substitutional W on the Al site at the Σ3 (111)[1-10] symmetric tilt grain boundary of CsCl-type RhAl (area per solute atom of 0.61 nm²) was studied in r2SCAN meta-GGA (remark: not checked against measurements), where its ΔE_seg for the lowest-energy segregation site, bulk RhAl substitutional reference (negative = attractive) equals -0.53 eV.